DFT results

monoclinic Ba2SrMg2As4 (No. 12) by PBEsol+D3(BJ) (remark: doubtful: it includes the strain energy of another functional's geometry) -> mixing enthalpy with respect to C2/m Ba3Mg2As4 and C2/m Sr3Mg2As4 -12.68 meV atom⁻¹